Relaxed structures from a DFT study of these cases:
- a 2-atom Mn cluster on α-cristobalite SiO2(101) with 4.9 F per nm²
- a single Mn adatom on α-cristobalite SiO2(101) with 4.9 F per nm²
- a 3-atom Mn cluster on α-cristobalite SiO2(101) with 4.9 F per nm²
- a 4-atom Mn cluster on α-cristobalite SiO2(101) with 4.9 F per nm²
- a 5-atom Mn cluster on α-cristobalite SiO2(101) with 4.9 F per nm²
- a 6-atom Mn cluster on α-cristobalite SiO2(101) with 4.9 F per nm²

They can include metastable forms and reference structures, such as a clean host or a free molecule. Learned potentials proposed many of the starting structures, and made any amorphous part.

A slab (F8H8Mn2O56Si32), relaxed in rev-vdW-DF2 with the first 40 atoms held:
106
Lattice="12.8567 0 0 -2.0524 12.6918 0 0 0 26.7" pbc="T T F"
H 7.08 2.814 2
H 3.353 5.987 2
H -0.375 9.16 2
H 8.755 12.333 2
H 1.73 0.184 2.474
H 10.859 3.357 2.474
H 7.132 6.53 2.474
H 3.405 9.703 2.474
O 5.86 1.102 3.332
O 2.133 4.275 3.332
O 11.262 7.448 3.332
O 7.535 10.621 3.332
Si 6.589 2.542 3.355
Si 2.862 5.715 3.355
Si -0.866 8.888 3.355
Si 8.264 12.061 3.355
Si 2.254 0.294 3.843
O 9.267 0.518 3.774
Si 11.383 3.467 3.843
O 5.539 3.691 3.774
Si 7.656 6.64 3.843
O 1.812 6.864 3.774
Si 3.929 9.813 3.843
O 10.941 10.037 3.774
O 0 2.816 3.898
O 9.129 5.989 3.898
O 5.402 9.162 3.898
O 1.675 12.335 3.898
Si 5.232 0.017 4.345
O 2.383 1.84 4.29
Si 1.505 3.19 4.345
O 11.512 5.013 4.29
Si 10.634 6.363 4.345
O 7.785 8.186 4.29
Si 6.907 9.536 4.345
O 4.058 11.359 4.29
O 7.806 2.578 4.414
O 4.078 5.75 4.414
O 0.351 8.923 4.414
O 9.48 12.096 4.414
Si 9.102 1.712 4.866
O 10.415 2.672 4.892
Si 5.378 4.89 4.864
O 6.689 5.848 4.893
Si 1.65 8.06 4.866
O 2.961 9.018 4.893
Si 10.776 11.235 4.861
O -0.767 12.191 4.893
O 1.534 3.826 5.846
O 10.672 7.011 5.84
O 6.989 10.17 5.838
O 5.264 0.628 5.856
O 8.87 1.113 6.355
O 5.167 4.315 6.369
O 1.443 7.445 6.356
O 10.524 10.641 6.351
O 0.24 2.089 7.335
Si 0.969 3.542 7.34
O 9.353 5.287 7.314
Si 10.099 6.729 7.329
O 5.595 8.526 7.328
Si 6.376 9.964 7.321
Si 4.744 0.388 7.381
O 1.9 11.655 7.423
O 3.688 1.581 7.741
O -0.114 4.684 7.746
O 9.032 7.881 7.74
O 5.396 11.186 7.666
Si 9.491 1.268 7.849
O -0.214 10.103 7.837
Si -1.682 10.782 7.835
O 10.969 0.581 7.894
Si 5.782 4.489 7.866
Si 2.031 7.612 7.865
O 7.248 3.798 7.951
O 3.522 6.966 7.966
O 9.691 2.841 8.242
Si 12.476 0.975 8.332
Si 8.777 4.169 8.332
O 5.956 6.061 8.274
Si 5.036 7.391 8.328
O 2.153 9.162 8.304
O -1.518 12.336 8.284
O 2.172 3.607 8.428
O 11.302 6.772 8.421
O 7.563 9.94 8.445
Si 1.268 10.513 8.375
O 5.945 0.465 8.462
Si 3.499 2.764 8.831
Si -0.262 5.885 8.83
Si 8.881 9.078 8.826
O 8.526 0.553 8.94
O 4.782 3.753 8.906
O 1.063 6.808 8.887
O 10.197 10.014 8.882
Si 5.035 12.088 9.026
F 3.794 10.851 9.653
F 12.478 1.549 9.815
F 8.845 4.736 9.815
F 5.11 7.992 9.82
F 1.101 11.03 9.866
F 3.293 2.158 10.28
F -0.493 5.285 10.275
F 8.662 8.475 10.276
Mn 8.391 0.081 10.991
Mn 5.358 10.537 10.998

A slab (F8H8Mn3O56Si32, net moment 15 μB), relaxed in r2SCAN+rVV10 with the first 40 atoms held:
107
Lattice="12.8567 0 0 -2.0524 12.6918 0 0 0 26.7" pbc="T T F"
H 7.08 2.814 2
H 3.353 5.987 2
H -0.375 9.16 2
H 8.755 12.333 2
H 1.73 0.184 2.474
H 10.859 3.357 2.474
H 7.132 6.53 2.474
H 3.405 9.703 2.474
O 5.86 1.102 3.332
O 2.133 4.275 3.332
O 11.262 7.448 3.332
O 7.535 10.621 3.332
Si 6.589 2.542 3.355
Si 2.862 5.715 3.355
Si -0.866 8.888 3.355
Si 8.264 12.061 3.355
Si 2.254 0.294 3.843
O 9.267 0.518 3.774
Si 11.383 3.467 3.843
O 5.539 3.691 3.774
Si 7.656 6.64 3.843
O 1.812 6.864 3.774
Si 3.929 9.813 3.843
O 10.941 10.037 3.774
O 0 2.816 3.898
O 9.129 5.989 3.898
O 5.402 9.162 3.898
O 1.675 12.335 3.898
Si 5.232 0.017 4.345
O 2.383 1.84 4.29
Si 1.505 3.19 4.345
O 11.512 5.013 4.29
Si 10.634 6.363 4.345
O 7.785 8.186 4.29
Si 6.907 9.536 4.345
O 4.058 11.359 4.29
O 7.806 2.578 4.414
O 4.078 5.75 4.414
O 0.351 8.923 4.414
O 9.48 12.096 4.414
Si 9.104 1.719 4.846
Si 5.377 4.892 4.847
Si 1.649 8.065 4.846
Si 10.778 11.238 4.845
O 10.408 2.673 4.866
O 6.68 5.846 4.866
O 2.953 9.02 4.865
O -0.774 12.193 4.866
O 5.265 0.644 5.834
O 1.531 3.821 5.832
O 10.668 6.998 5.831
O 6.933 10.164 5.834
O 8.899 1.127 6.331
O 5.183 4.301 6.336
O 1.448 7.472 6.332
O 10.576 10.644 6.33
Si 4.712 0.359 7.321
O 0.245 2.1 7.313
Si 0.973 3.542 7.318
O 9.375 5.27 7.288
Si 10.108 6.71 7.316
O 5.635 8.447 7.312
Si 6.376 9.884 7.323
O 1.918 11.616 7.315
O 3.659 1.514 7.725
O -0.075 4.692 7.734
O 9.057 7.861 7.732
O 5.329 11.038 7.737
Si 9.511 1.273 7.82
Si 5.791 4.454 7.829
Si 2.051 7.619 7.826
Si -1.674 10.79 7.822
O 10.984 0.616 7.88
O 7.263 3.801 7.9
O 3.522 6.96 7.896
O -0.202 10.132 7.887
O 9.657 2.826 8.239
O 5.922 6.006 8.25
O 2.196 9.172 8.246
O -1.529 12.343 8.243
Si 12.49 0.988 8.306
Si 8.778 4.17 8.306
Si 5.029 7.34 8.314
Si 1.305 10.507 8.31
O 5.923 0.406 8.384
O 2.193 3.584 8.375
O 11.316 6.747 8.384
O 7.591 9.916 8.384
O 8.536 0.484 8.826
Si 3.494 2.728 8.771
O 4.799 3.66 8.824
Si -0.236 5.899 8.798
O 1.064 6.842 8.831
Si 8.896 9.067 8.794
O 10.198 10.011 8.827
Si 5.174 12.245 8.803
F 12.525 1.561 9.769
F 8.863 4.781 9.751
F 5.07 7.925 9.772
F 1.338 11.084 9.772
F 3.265 2.126 10.211
F -0.443 5.31 10.234
F 8.693 8.481 10.231
F 4.965 11.65 10.236
Mn 6.916 2.682 11.536
Mn 5.293 4.865 12.085
Mn 4.389 2.298 12.66

A slab (F8H8Mn3O56Si32, net moment 5 μB), relaxed in r2SCAN+rVV10 with the first 40 atoms held:
107
Lattice="12.8567 0 0 -2.0524 12.6918 0 0 0 26.7" pbc="T T F"
H 7.08 2.814 2
H 3.353 5.987 2
H -0.375 9.16 2
H 8.755 12.333 2
H 1.73 0.184 2.474
H 10.859 3.357 2.474
H 7.132 6.53 2.474
H 3.405 9.703 2.474
O 5.86 1.102 3.332
O 2.133 4.275 3.332
O 11.262 7.448 3.332
O 7.535 10.621 3.332
Si 6.589 2.542 3.355
Si 2.862 5.715 3.355
Si -0.866 8.888 3.355
Si 8.264 12.061 3.355
Si 2.254 0.294 3.843
O 9.267 0.518 3.774
Si 11.383 3.467 3.843
O 5.539 3.691 3.774
Si 7.656 6.64 3.843
O 1.812 6.864 3.774
Si 3.929 9.813 3.843
O 10.941 10.037 3.774
O 0 2.816 3.898
O 9.129 5.989 3.898
O 5.402 9.162 3.898
O 1.675 12.335 3.898
Si 5.232 0.017 4.345
O 2.383 1.84 4.29
Si 1.505 3.19 4.345
O 11.512 5.013 4.29
Si 10.634 6.363 4.345
O 7.785 8.186 4.29
Si 6.907 9.536 4.345
O 4.058 11.359 4.29
O 7.806 2.578 4.414
O 4.078 5.75 4.414
O 0.351 8.923 4.414
O 9.48 12.096 4.414
Si 9.102 1.72 4.845
Si 1.651 8.067 4.843
Si 10.779 11.24 4.841
O 10.408 2.672 4.866
Si 5.374 4.887 4.854
O 6.679 5.845 4.862
O 2.954 9.021 4.865
O -0.775 12.192 4.868
O 5.183 0.69 5.808
O 1.616 3.821 5.832
O 10.654 6.961 5.848
O 6.953 10.16 5.836
O 8.905 1.122 6.332
O 5.165 4.293 6.333
O 1.445 7.49 6.334
O 10.575 10.649 6.33
O 0.232 2.087 7.162
Si 4.705 0.411 7.326
Si 1.03 3.506 7.297
O 9.291 5.258 7.319
Si 10.082 6.667 7.326
O 5.676 8.416 7.296
Si 6.408 9.854 7.323
O 1.958 11.63 7.339
O -0.056 4.664 7.653
Si 9.498 1.274 7.826
Si 2.053 7.627 7.825
O 9.081 7.853 7.754
Si -1.661 10.796 7.812
O 5.354 10.981 7.763
O 10.989 0.65 7.898
O 3.674 1.514 7.866
O 7.175 3.749 7.947
Si 5.699 4.427 7.856
O 3.525 6.98 7.894
O -0.185 10.159 7.881
O 6.037 0.424 8.223
Si 12.516 1.008 8.193
O 5.92 5.988 8.242
O -1.529 12.355 8.234
O 9.599 2.824 8.265
Si 8.682 4.149 8.323
Si 5.044 7.325 8.3
O 2.181 9.171 8.283
Si 1.322 10.529 8.314
O 11.296 6.664 8.394
O 7.621 9.903 8.387
O 2.083 3.448 8.514
Si -0.219 5.849 8.729
O 8.582 0.433 8.843
O 1.057 6.822 8.807
Si 8.927 9.066 8.804
O 10.226 10.017 8.833
Si 5.191 12.233 8.764
O 4.659 3.769 8.862
Si 3.577 2.561 9.167
F -0.223 1.686 9.648
F 8.757 4.732 9.784
F 5.085 7.921 9.757
F 1.326 11.104 9.785
F 4.833 1.612 10.162
F -0.369 5.195 10.161
F 4.89 11.704 10.211
F 8.738 8.498 10.252
Mn 1.468 2.989 10.576
Mn 3.455 1.57 11.614
Mn 1.722 2.672 13.122

A slab (F8H8Mn3O56Si32, net moment 15 μB), relaxed in r2SCAN+rVV10 with the first 40 atoms held:
107
Lattice="12.8567 0 0 -2.0524 12.6918 0 0 0 26.7" pbc="T T F"
H 7.08 2.814 2
H 3.353 5.987 2
H -0.375 9.16 2
H 8.755 12.333 2
H 1.73 0.184 2.474
H 10.859 3.357 2.474
H 7.132 6.53 2.474
H 3.405 9.703 2.474
O 5.86 1.102 3.332
O 2.133 4.275 3.332
O 11.262 7.448 3.332
O 7.535 10.621 3.332
Si 6.589 2.542 3.355
Si 2.862 5.715 3.355
Si -0.866 8.888 3.355
Si 8.264 12.061 3.355
Si 2.254 0.294 3.843
O 9.267 0.518 3.774
Si 11.383 3.467 3.843
O 5.539 3.691 3.774
Si 7.656 6.64 3.843
O 1.812 6.864 3.774
Si 3.929 9.813 3.843
O 10.941 10.037 3.774
O 0 2.816 3.898
O 9.129 5.989 3.898
O 5.402 9.162 3.898
O 1.675 12.335 3.898
Si 5.232 0.017 4.345
O 2.383 1.84 4.29
Si 1.505 3.19 4.345
O 11.512 5.013 4.29
Si 10.634 6.363 4.345
O 7.785 8.186 4.29
Si 6.907 9.536 4.345
O 4.058 11.359 4.29
O 7.806 2.578 4.414
O 4.078 5.75 4.414
O 0.351 8.923 4.414
O 9.48 12.096 4.414
Si 9.104 1.718 4.848
Si 5.376 4.891 4.848
Si 1.649 8.064 4.845
Si 10.778 11.238 4.846
O 10.408 2.674 4.867
O 6.68 5.846 4.867
O 2.953 9.02 4.867
O -0.774 12.193 4.867
O 5.257 0.655 5.831
O 1.528 3.829 5.828
O 10.664 6.993 5.833
O 6.942 10.165 5.832
O 8.904 1.128 6.336
O 5.178 4.298 6.335
O 1.445 7.465 6.328
O 10.579 10.645 6.333
Si 4.708 0.374 7.322
O 0.243 2.119 7.325
Si 0.977 3.559 7.318
O 9.374 5.284 7.326
Si 10.11 6.723 7.325
O 5.645 8.457 7.32
Si 6.383 9.895 7.321
O 1.902 11.635 7.31
O -0.071 4.713 7.73
O 9.064 7.881 7.732
O 5.334 11.051 7.72
Si 9.512 1.278 7.829
O 3.666 1.531 7.751
Si 5.791 4.456 7.825
Si 2.062 7.62 7.815
Si -1.671 10.801 7.825
O 10.986 0.623 7.897
O 7.26 3.795 7.893
O 3.532 6.96 7.883
O -0.201 10.136 7.899
O 9.656 2.832 8.247
O 5.936 6.009 8.241
O 2.21 9.178 8.219
O -1.518 12.357 8.234
Si 12.495 0.999 8.312
Si 8.767 4.17 8.321
Si 5.038 7.34 8.309
Si 1.313 10.507 8.294
O 5.919 0.399 8.384
O 2.203 3.612 8.364
O 11.326 6.772 8.386
O 7.596 9.936 8.386
O 8.531 0.496 8.837
Si 3.497 2.756 8.789
O 4.806 3.686 8.841
Si -0.228 5.918 8.795
O 1.078 6.857 8.835
Si 8.9 9.085 8.797
O 10.201 10.031 8.838
Si 5.174 12.247 8.797
F 12.543 1.561 9.78
F 8.81 4.752 9.78
F 5.063 7.907 9.775
F 1.374 11.071 9.766
F 3.23 2.188 10.23
F -0.435 5.327 10.231
F 8.692 8.494 10.232
F 4.975 11.618 10.22
Mn 7.048 2.253 11.846
Mn 4.814 0.91 12.396
Mn 0.269 12.286 12.408

A slab (F8H8Mn3O56Si32, net moment 15 μB), relaxed in r2SCAN+rVV10 with the first 40 atoms held:
107
Lattice="12.8567 0 0 -2.0524 12.6918 0 0 0 26.7" pbc="T T F"
H 7.08 2.814 2
H 3.353 5.987 2
H -0.375 9.16 2
H 8.755 12.333 2
H 1.73 0.184 2.474
H 10.859 3.357 2.474
H 7.132 6.53 2.474
H 3.405 9.703 2.474
O 5.86 1.102 3.332
O 2.133 4.275 3.332
O 11.262 7.448 3.332
O 7.535 10.621 3.332
Si 6.589 2.542 3.355
Si 2.862 5.715 3.355
Si -0.866 8.888 3.355
Si 8.264 12.061 3.355
Si 2.254 0.294 3.843
O 9.267 0.518 3.774
Si 11.383 3.467 3.843
O 5.539 3.691 3.774
Si 7.656 6.64 3.843
O 1.812 6.864 3.774
Si 3.929 9.813 3.843
O 10.941 10.037 3.774
O 0 2.816 3.898
O 9.129 5.989 3.898
O 5.402 9.162 3.898
O 1.675 12.335 3.898
Si 5.232 0.017 4.345
O 2.383 1.84 4.29
Si 1.505 3.19 4.345
O 11.512 5.013 4.29
Si 10.634 6.363 4.345
O 7.785 8.186 4.29
Si 6.907 9.536 4.345
O 4.058 11.359 4.29
O 7.806 2.578 4.414
O 4.078 5.75 4.414
O 0.351 8.923 4.414
O 9.48 12.096 4.414
Si 9.104 1.719 4.846
Si 5.377 4.892 4.847
Si 1.649 8.065 4.846
Si 10.778 11.238 4.845
O 10.409 2.672 4.866
O 6.68 5.848 4.865
O 2.953 9.02 4.866
O -0.774 12.193 4.866
O 5.264 0.644 5.834
O 1.532 3.821 5.833
O 10.668 7 5.83
O 6.934 10.165 5.833
O 8.899 1.127 6.331
O 5.183 4.301 6.337
O 1.446 7.472 6.332
O 10.574 10.644 6.33
Si 4.71 0.361 7.32
O 0.241 2.1 7.314
Si 0.971 3.541 7.318
O 9.373 5.269 7.28
Si 10.105 6.71 7.313
O 5.631 8.451 7.309
Si 6.375 9.886 7.321
O 1.914 11.618 7.314
O 3.656 1.516 7.723
O -0.075 4.693 7.734
O 9.056 7.862 7.729
O 5.33 11.043 7.733
Si 9.508 1.275 7.822
Si 5.79 4.455 7.83
Si 2.048 7.621 7.825
Si -1.677 10.791 7.822
O 10.98 0.616 7.885
O 7.262 3.804 7.909
O 3.519 6.961 7.896
O -0.205 10.134 7.889
O 9.656 2.828 8.24
O 2.192 9.173 8.248
O -1.532 12.344 8.244
Si 12.487 0.988 8.307
Si 8.779 4.174 8.304
O 5.916 6.008 8.251
Si 5.026 7.345 8.311
Si 1.303 10.509 8.309
O 5.918 0.405 8.387
O 2.19 3.581 8.377
O 11.313 6.747 8.383
O 7.589 9.918 8.384
O 8.531 0.49 8.83
Si 3.492 2.728 8.771
O 4.797 3.663 8.826
Si -0.239 5.9 8.797
O 1.063 6.843 8.831
Si 8.894 9.067 8.793
O 10.196 10.012 8.828
Si 5.172 12.246 8.802
F 8.875 4.788 9.748
F 12.528 1.562 9.77
F 5.064 7.93 9.769
F 1.337 11.089 9.77
F 3.266 2.125 10.212
F -0.443 5.311 10.233
F 8.69 8.481 10.23
F 4.965 11.648 10.233
Mn 6.919 2.673 11.621
Mn 5.337 4.889 12.088
Mn 4.369 2.342 12.683

A slab (F8H8Mn3O56Si32, net moment 5 μB), relaxed in r2SCAN+rVV10 with the first 40 atoms held:
107
Lattice="12.8567 0 0 -2.0524 12.6918 0 0 0 26.7" pbc="T T F"
H 7.08 2.814 2
H 3.353 5.987 2
H -0.375 9.16 2
H 8.755 12.333 2
H 1.73 0.184 2.474
H 10.859 3.357 2.474
H 7.132 6.53 2.474
H 3.405 9.703 2.474
O 5.86 1.102 3.332
O 2.133 4.275 3.332
O 11.262 7.448 3.332
O 7.535 10.621 3.332
Si 6.589 2.542 3.355
Si 2.862 5.715 3.355
Si -0.866 8.888 3.355
Si 8.264 12.061 3.355
Si 2.254 0.294 3.843
O 9.267 0.518 3.774
Si 11.383 3.467 3.843
O 5.539 3.691 3.774
Si 7.656 6.64 3.843
O 1.812 6.864 3.774
Si 3.929 9.813 3.843
O 10.941 10.037 3.774
O 0 2.816 3.898
O 9.129 5.989 3.898
O 5.402 9.162 3.898
O 1.675 12.335 3.898
Si 5.232 0.017 4.345
O 2.383 1.84 4.29
Si 1.505 3.19 4.345
O 11.512 5.013 4.29
Si 10.634 6.363 4.345
O 7.785 8.186 4.29
Si 6.907 9.536 4.345
O 4.058 11.359 4.29
O 7.806 2.578 4.414
O 4.078 5.75 4.414
O 0.351 8.923 4.414
O 9.48 12.096 4.414
Si 9.101 1.717 4.845
Si 5.377 4.894 4.846
Si 1.649 8.064 4.845
Si 10.775 11.239 4.843
O 10.407 2.672 4.866
O 6.682 5.847 4.866
O 2.953 9.017 4.867
O -0.775 12.19 4.866
O 5.266 0.624 5.843
O 1.54 3.825 5.832
O 10.666 6.999 5.832
O 6.98 10.169 5.823
O 8.883 1.122 6.326
O 5.181 4.329 6.345
O 1.447 7.454 6.326
O 10.543 10.655 6.328
O 0.257 2.102 7.309
Si 0.987 3.542 7.319
O 9.369 5.296 7.319
Si 10.117 6.726 7.321
O 5.641 8.539 7.346
Si 6.403 9.973 7.313
Si 4.772 0.4 7.368
O 1.933 11.679 7.431
O 3.73 1.589 7.728
O -0.08 4.681 7.73
O 9.073 7.881 7.744
O 5.426 11.178 7.665
Si 9.5 1.275 7.806
Si 5.784 4.511 7.835
Si 2.041 7.623 7.819
O -0.19 10.157 7.795
Si -1.66 10.803 7.798
O 10.984 0.625 7.858
O 7.247 3.84 7.924
O 3.533 7.007 7.897
O 9.652 2.838 8.207
O 5.937 6.073 8.237
O -1.529 12.351 8.24
Si 12.489 0.993 8.289
Si 8.771 4.175 8.307
Si 5.036 7.404 8.301
O 2.137 9.164 8.252
Si 1.289 10.525 8.34
O 5.99 0.483 8.416
O 2.192 3.593 8.389
O 11.333 6.758 8.382
O 7.631 9.971 8.378
Si 3.523 2.776 8.794
Si -0.229 5.89 8.789
O 1.087 6.809 8.83
Si 8.921 9.101 8.786
O 10.238 10.02 8.837
O 8.573 0.501 8.879
O 4.786 3.771 8.859
Si 5.049 12.101 8.995
F 3.757 10.841 9.5
F 12.497 1.56 9.76
F 8.849 4.723 9.782
F 5.065 7.971 9.785
F 1.119 11.004 9.831
F 3.322 2.182 10.233
F -0.448 5.307 10.229
F 8.694 8.534 10.236
Mn 6.945 12.291 10.685
Mn 4.926 10.607 11.132
Mn 6.861 10.873 12.791

A slab (F8H8Mn3O56Si32, net moment 15 μB), relaxed in PBEsol with the first 40 atoms held:
107
Lattice="12.8567 0 0 -2.0524 12.6918 0 0 0 26.7" pbc="T T F"
H 7.08 2.814 2
H 3.353 5.987 2
H -0.375 9.16 2
H 8.755 12.333 2
H 1.73 0.184 2.474
H 10.859 3.357 2.474
H 7.132 6.53 2.474
H 3.405 9.703 2.474
O 5.86 1.102 3.332
O 2.133 4.275 3.332
O 11.262 7.448 3.332
O 7.535 10.621 3.332
Si 6.589 2.542 3.355
Si 2.862 5.715 3.355
Si -0.866 8.888 3.355
Si 8.264 12.061 3.355
Si 2.254 0.294 3.843
O 9.267 0.518 3.774
Si 11.383 3.467 3.843
O 5.539 3.691 3.774
Si 7.656 6.64 3.843
O 1.812 6.864 3.774
Si 3.929 9.813 3.843
O 10.941 10.037 3.774
O 0 2.816 3.898
O 9.129 5.989 3.898
O 5.402 9.162 3.898
O 1.675 12.335 3.898
Si 5.232 0.017 4.345
O 2.383 1.84 4.29
Si 1.505 3.19 4.345
O 11.512 5.013 4.29
Si 10.634 6.363 4.345
O 7.785 8.186 4.29
Si 6.907 9.536 4.345
O 4.058 11.359 4.29
O 7.806 2.578 4.414
O 4.078 5.75 4.414
O 0.351 8.923 4.414
O 9.48 12.096 4.414
Si 9.107 1.718 4.859
O 10.415 2.674 4.882
Si 5.38 4.891 4.86
O 6.686 5.849 4.882
Si 1.652 8.064 4.858
O 2.959 9.021 4.882
Si 10.781 11.237 4.858
O -0.768 12.194 4.882
O 5.263 0.638 5.846
O 1.533 3.814 5.846
O 10.667 6.992 5.843
O 6.935 10.158 5.846
O 8.901 1.132 6.355
O 5.184 4.305 6.359
O 1.446 7.477 6.354
O 10.576 10.649 6.353
Si 4.715 0.372 7.347
Si 0.978 3.549 7.344
O 9.366 5.279 7.335
Si 10.11 6.719 7.34
Si 6.383 9.898 7.347
O 0.238 2.109 7.363
O 5.628 8.463 7.363
O 1.91 11.63 7.364
O 3.662 1.539 7.746
O 9.059 7.881 7.748
O 5.338 11.066 7.749
O -0.07 4.713 7.751
O 10.984 0.606 7.922
Si 9.515 1.286 7.853
O 7.263 3.79 7.944
Si 5.795 4.465 7.86
O 3.524 6.951 7.928
Si 2.056 7.63 7.854
O -0.199 10.123 7.923
Si -1.669 10.8 7.852
O 9.679 2.84 8.281
O 5.942 6.019 8.288
O 2.216 9.183 8.287
O -1.51 12.353 8.285
O 5.926 0.431 8.42
Si 12.489 0.992 8.362
O 2.196 3.607 8.412
Si 8.777 4.176 8.362
O 11.321 6.772 8.416
Si 5.028 7.348 8.366
O 7.599 9.946 8.416
Si 1.305 10.513 8.364
Si 3.499 2.744 8.814
Si -0.232 5.912 8.831
Si 8.901 9.08 8.829
Si 5.178 12.261 8.837
O 8.539 0.513 8.882
O 4.804 3.689 8.879
O 1.072 6.862 8.879
O 10.207 10.028 8.877
F 12.52 1.549 9.84
F 8.852 4.769 9.824
F 5.053 7.909 9.842
F 1.328 11.072 9.841
F 3.273 2.144 10.264
F -0.442 5.318 10.274
F 8.688 8.489 10.272
F 4.965 11.653 10.273
Mn 6.859 2.59 11.767
Mn 5.44 4.794 12.302
Mn 4.425 2.361 12.884

A slab (F8H8Mn3O56Si32, net moment 15 μB), relaxed in rev-vdW-DF2 with the first 40 atoms held:
107
Lattice="12.8567 0 0 -2.0524 12.6918 0 0 0 26.7" pbc="T T F"
H 7.08 2.814 2
H 3.353 5.987 2
H -0.375 9.16 2
H 8.755 12.333 2
H 1.73 0.184 2.474
H 10.859 3.357 2.474
H 7.132 6.53 2.474
H 3.405 9.703 2.474
O 5.86 1.102 3.332
O 2.133 4.275 3.332
O 11.262 7.448 3.332
O 7.535 10.621 3.332
Si 6.589 2.542 3.355
Si 2.862 5.715 3.355
Si -0.866 8.888 3.355
Si 8.264 12.061 3.355
Si 2.254 0.294 3.843
O 9.267 0.518 3.774
Si 11.383 3.467 3.843
O 5.539 3.691 3.774
Si 7.656 6.64 3.843
O 1.812 6.864 3.774
Si 3.929 9.813 3.843
O 10.941 10.037 3.774
O 0 2.816 3.898
O 9.129 5.989 3.898
O 5.402 9.162 3.898
O 1.675 12.335 3.898
Si 5.232 0.017 4.345
O 2.383 1.84 4.29
Si 1.505 3.19 4.345
O 11.512 5.013 4.29
Si 10.634 6.363 4.345
O 7.785 8.186 4.29
Si 6.907 9.536 4.345
O 4.058 11.359 4.29
O 7.806 2.578 4.414
O 4.078 5.75 4.414
O 0.351 8.923 4.414
O 9.48 12.096 4.414
Si 9.105 1.715 4.865
O 10.416 2.673 4.892
Si 5.378 4.888 4.866
O 6.688 5.848 4.892
Si 1.65 8.061 4.865
O 2.961 9.02 4.892
Si 10.779 11.234 4.864
O -0.766 12.193 4.892
O 5.266 0.65 5.846
O 1.532 3.825 5.845
O 10.667 7.004 5.842
O 6.936 10.17 5.845
O 8.89 1.115 6.358
O 5.172 4.287 6.361
O 1.436 7.459 6.357
O 10.565 10.631 6.356
Si 4.694 0.37 7.338
O 0.226 2.095 7.332
Si 0.958 3.546 7.337
O 9.356 5.265 7.304
Si 10.09 6.716 7.332
O 5.619 8.446 7.329
Si 6.363 9.893 7.338
O 1.9 11.614 7.331
O 3.626 1.531 7.731
O -0.105 4.702 7.743
O 9.024 7.871 7.741
O 5.302 11.055 7.741
O 10.979 0.577 7.925
Si 9.508 1.263 7.859
O 7.258 3.758 7.941
Si 5.788 4.439 7.863
O 3.521 6.921 7.928
Si 2.051 7.606 7.859
O -0.203 10.094 7.925
Si -1.675 10.777 7.857
Si 12.49 0.978 8.348
O 9.683 2.824 8.279
Si 8.776 4.162 8.344
O 5.948 6 8.285
Si 5.031 7.332 8.349
O 2.222 9.166 8.283
Si 1.307 10.499 8.348
O -1.505 12.337 8.282
O 5.895 0.427 8.429
O 2.168 3.603 8.42
O 11.292 6.767 8.424
O 7.569 9.941 8.425
Si 3.472 2.729 8.815
Si -0.259 5.9 8.835
Si 8.873 9.068 8.832
Si 5.149 12.248 8.838
O 8.518 0.496 8.885
O 4.788 3.667 8.881
O 1.056 6.843 8.883
O 10.189 10.009 8.881
F 12.528 1.56 9.823
F 8.848 4.776 9.804
F 5.065 7.92 9.821
F 1.34 11.085 9.821
F 3.246 2.107 10.259
F -0.47 5.292 10.277
F 8.66 8.462 10.275
F 4.934 11.628 10.275
Mn 6.928 2.57 11.902
Mn 5.422 4.828 12.259
Mn 4.407 2.369 12.963
